First-principles data

crystal & space group & functional & mean density of states in a window of roughly ±0.2 eV centred on E$_F$ [states/eV per atom] \\
\hline
LaNiAu2 & Cmcm & r2SCAN+rVV10 & 0.497 \\